Formula  Symmetry  System  Theory  Remark  Result
hydrogen-passivated silicon (110) surface outside the reaction site  -  reaction SiH3Cl(g) → SiH2Cl* + H* (dissociative adsorption) at two top atoms that face each other across a trough (bare Si and bare Si), lateral cell area of 1.25 nm²  RPBE//r2SCAN+rVV10  not checked against measurements  reactant adsorption energy (negative if bound) 0.13 eV; product energy referenced to the separated reactants -1.82 eV
β-phase ZrF$_{4}$(100)  -  ligand transfer F* + CH3COCl → Cl* + CH3COF, which hands Cl to a top Zr atom (originally bonded to 6 F), A = 1.54 nm² per surface cell  transition-state theory on rev-vdW-DF2//r2SCAN+rVV10  r2SCAN+rVV10 missed its lab check on barriers; a higher saddle may lie on the way; a lower path may exist; the products lie above the transition state  log10 of the rate per vacant site in s⁻¹ for barrier crossing from the gas phase, 1 Torr and 150 °C 0.2; log10 of the rate per vacant site in s⁻¹ for barrier crossing from the gas phase, 1 Torr and 250 °C 0.2; log10 of the rate per vacant site in s⁻¹ for barrier crossing from the gas phase, 1 Torr and 350 °C 0.3; log10 k (k in s⁻¹) at 150 °C, starting from the adsorbed state 1.5; log10 k (k in s⁻¹) at 250 °C, starting from the adsorbed state 3.8; log10 k (k in s⁻¹) at 350 °C, starting from the adsorbed state 5.3
water attack on Si(SiH$_{3}$)$_{3}$-H (a cluster analogue of silicon) with Si–H bond rupture in aqueous media  -  no extra explicit H2O, [etchant] = 1 M, direct route, no adduct  ωB97M-V/C-PCM//B3LYP-D4  this method missed its lab check  ΔG of the reactant complex vs. separated reactants (25 °C) 16.0 kJ/mol; free energy change at 25 °C from the separate reactants to the transition state for Si-O bond making, Si-H bond breaking and H transfer 188.3 kJ/mol; G(product complex) − G(separated reactants) at 25 °C -24.7 kJ/mol
HCOOH* → COOH* + H* step on ruthenium(0001) carrying 1.9 preadsorbed 1,3-cyclohexadiene (chd) molecules per nm²  -  1.59 nm² cell, chd: 1,3-cyclohexadiene  optB88-vdW//rev-vdW-DF2  the same calculation in rev-vdW-DF2 missed its lab check on clean surfaces' barriers; any barrier to entering the layer is left out  energy of the activated complex relative to the reactant in the gas phase -0.52 eV
reaction IrCp(CO)2* + O* → IrCp(CO)* + CO2* on Ir(100)  -  -  rev-vdW-DF2  this method puts whole depositions too far uphill; an adsorbate's ring lies on the surface, and has nearly left its metal  ΔE$_{r}$ (each adsorbed species calculated separately) 0.45 eV
substrate-free film of 6 cation layers cut parallel to (0001) from a wurtzite-type GaN crystal (P63mc)  -  2×2 periodicity, ion pairs adsorbed at 3 per 35 Å², OH⁻ on the positive side and H⁺ on the negative side  r2SCAN+rVV10  not checked against measurements  mean bond length ⟨d⟩ between NH and its 3 cation neighbours on the face with positive bound charge 2.05 Å; average net Bader charge of 3-fold cation-coordinated NH at the positive polar surface -1.05 e; mean bond length ⟨d⟩ between NH$_{2}$ and its 2 cation neighbours on the face with positive bound charge 2.06 Å; average net Bader charge of 2-fold cation-coordinated NH$_{2}$ at the positive polar surface -0.54 e
otherwise unpassivated InSb(110) surface  -  reaction AsH3(g) + Cl* → AsH2* + HCl(g) (exchange with a surface group; the molecule's H atom bonds to the surface group's Cl atom, and the rest of the molecule stays on the surface) at a surface In atom, next to an H-covered Sb atom, in-plane cell area 1.80 nm²  RPBE//r2SCAN+rVV10  not checked against measurements; a higher saddle may lie on the way; the barrier may be largely the molecule's release from another site  transition-state energy relative to the adsorbed state 1.70 eV; relative energy of the transition state (zero = separated reactants) 1.61 eV; reverse reaction barrier relative to the adsorbed product state 1.01 eV
free-standing (101) slab of tetragonal (P42/nmc) Hf$_{0.5}$Zr$_{0.5}$O$_{2}$ with 6 cation layers  -  hkl for a, b, c = 3.6, 3.6, 5.2 Å, Hf and Zr on alternating planes, no adsorbates, 2 Sc_Hf and 1 V_O in each 45 Å² surface cell, dopants in cation layer 1  one-shot HSE06 on r2SCAN+rVV10 orbitals and geometries  not checked against measurements; the doped film is only metastable; the k-mesh can miss a band edge  IP (surface near the dopants) 7.40 eV; ionization energy at the surface far from the dopants 7.65 eV; electron affinity of the surface near the dopants 2.01 eV; E$_{EA}$ at the face opposite the dopant side 2.25 eV; computed band gap E$_{g}$ (counting any surface states) 5.39 eV
amorphous In-Ga-Zn oxide (In:Ga:Zn = 3:2:1)  -  O atom (bonded to 3 In and 1 Zn; 2.42 Å from the defect) at an O vacancy (charge +2; the missing O was bonded to 1 In, 1 Ga and 2 Zn; nearest metals Ga at 2.3 Å, Zn at 2.3 Å, Zn at 2.5 Å, In at 2.6 Å and Zn at 3.1 Å)  r2SCAN meta-GGA  such values missed their lab check; a learned potential made the glass  electric quadrupole coupling constant C_Q of the O-17 nucleus 5.73 MHz; quadrupolar asymmetry parameter η$_{Q}$ 0.51
alpha-cristobalite SiO$_{2}$ (101) surface carrying 4.9 × 10¹⁴ single silanols/cm²  -  gain peak (mostly the O-H stretch of hydrogen-bonded OH bonded to Ta) in the infrared difference spectrum (after less before, reacting groups only, field normal to the surface, 20 cm-1 line width) of the step Ta-O-H* + HfCl4 → Ta-O-HfCl3* + HCl (earlier: TaCl5 binds at O-H and loses Cl as HCl, then H2O replaces the grafted group's Cl with OH, releasing HCl (four times)), A$_{cell}$ = 1.6 nm²  r2SCAN+rVV10  not checked against measurements; the product may have lower forms  increase in infrared intensity per cell (equivalent single line of the same height) 100 km/mol
AlN  -  platinum-for-aluminum substitution (PtAl), orientation-averaged, defect charge +1, spin moment 2 μ$_{B}$, concentration 1·10²⁰ cm⁻³, neglecting scattering by free electrons and holes  HSE06 (partly with r2SCAN force constants) + T-matrix and Boltzmann transport  the same calculation in r2SCAN missed its lab check on dopants that give free carriers; the defect's scattering is probably a little low; leaves out scattering by the defect's spin or reorientation  lattice contribution to the thermal conductivity at 200 K 124 W/(m·K); lattice contribution to the thermal conductivity at 400 K 88.2 W/(m·K); lattice contribution to the thermal conductivity at 600 K 67.0 W/(m·K)
(001) surface of monoclinic HfO$_{2}$, hydroxylated with 7.6 bridging OH per nm²  -  reaction O-H* + O-BCl2* → (O)2BCl* + HCl (later ligand exchange; following O-H* + BCl3 → O-BCl2* + HCl; the grafted B is bonded to two O of the surface), lateral cell size 1.06 nm²  RPBE//r2SCAN+rVV10  r2SCAN+rVV10 missed its lab check on barriers; a lower path may exist; the path ends above the lowest product, and the step's own rise may be far lower; the products lie above the transition state; the saddle covers only part of the step  maximum rise in energy from any state to a later one on the full reaction and desorption profile 0.82 eV
NiSi  Pnma, #62  iodine interstitial (I$_{i}$), ground-state site, I source gas: I2  PBEsol on rescaled r2SCAN geometries  not checked against measurements; the lowest interstitial has a host atom off its site, which may take a high barrier to reach; the small cell strains the interstitial, raising its energy  solution energy without ZPE correction 6.23 eV; impurity solution energy after r2SCAN zero-point correction 6.25 eV
monoclinic ZrO2  P21/c  Cl on O's site next to Sr on Zr's site, charge -2, spin 1/2, on the O site with 3 Zr at a mean 2.09 Å, about C1 symmetry, nucleus: O with 4 Zr at 2.11 to 2.40 Å, 2.14 Å from the atom with the most spin  r2SCAN on HSE06 geometries  -  oxygen-17 quadrupole coupling constant (QCC) 0.61 MHz; spin density integrated over the atom's Voronoi cell 0.063 electrons
a Ga dangling bond (backed by two As and one O) near the interface of Al2O3 on Ga-terminated GaAs(001)  -  0.8 Å into the GaAs from interface 1, the upper cation-terminated (001) face of GaAs against Al2O3, total charge 0, reaction: among the atoms of Ga-H + HF, a step that breaks Ga-H, Al-O, Al-O, O-Al and F-H and forms Ga-O, O-Al, O-Al, Al-F, Al-F, Al-O, Al-O and H-H  HSE06 hybrid DFT  one path at one site in one model; the start was held apart, and is no minimum; the products have a lower arrangement; not checked against measurements  reaction energy, ΔE -1.22 eV
Si dangling bond (backed by two O and one Si) with added F near the interface of SiO2 on Si(001) (model 2)  -  0.9 Å into the a-SiO$_{2}$ from interface 1  r2SCAN meta-GGA  one site in one model; shallow levels aren't counted; a lower structure may be missing  q for all E$_{F}$ within the Si band gap 0.00 e